- isolated Ti adatom on Os(0001) at an A step (square microfacet): transition-state theory on RPBE with r2SCAN+rVV10's prefactor (remark: the same calculation in r2SCAN+rVV10 missed its lab check on barriers; the prefactor is assumed, and may be tenfold off) kex,down per path (T = 25 °C) 0.00072 s⁻¹, kex,down per path (T = 100 °C) 1.0 s⁻¹, kex,down per path (T = 250 °C) 4100 s⁻¹, kex,down per path (T = 400 °C) 410000 s⁻¹
- single Ir adatom at an Ni-substituted A-type step of Ir(111), with every second edge atom replaced by Ni: transition-state theory on r2SCAN+rVV10 with PBEsol's prefactor (remark: this method missed its lab check on barriers; the adatom is metastable, as it's lower once it enters or rearranges the surface; the slab's magnetism may be an artefact; the added element's arrangement is assumed; the prefactor is assumed, and may be tenfold off) kex,down per path (T = 25 °C) 5.4e+08 s⁻¹, kex,down per path (T = 100 °C) 3.1e+09 s⁻¹, kex,down per path (T = 250 °C) 2.2e+10 s⁻¹, kex,down per path (T = 400 °C) 6.7e+10 s⁻¹
- isolated Fe adatom on Rh(111) at an A step (square microfacet): transition-state theory on r2SCAN+rVV10 with PBEsol's prefactor (remark: this method missed its lab check on barriers; the slab's magnetism may be an artefact; the prefactor is assumed, and may be tenfold off) kex,down per path (T = 25 °C) 120000 s⁻¹, kex,down per path (T = 100 °C) 3.7e+06 s⁻¹, kex,down per path (T = 250 °C) 1.8e+08 s⁻¹, kex,down per path (T = 400 °C) 1.6e+09 s⁻¹
- isolated W adatom on Re(0001) at an A step (square microfacet): transition-state theory on RPBE with r2SCAN+rVV10's prefactor (remark: the same calculation in r2SCAN+rVV10 missed its lab check on barriers; the prefactor is assumed, and may be tenfold off) kex,down per path (T = 25 °C) 0.39 s⁻¹, kex,down per path (T = 100 °C) 150 s⁻¹, kex,down per path (T = 250 °C) 130000 s⁻¹, kex,down per path (T = 400 °C) 5.4e+06 s⁻¹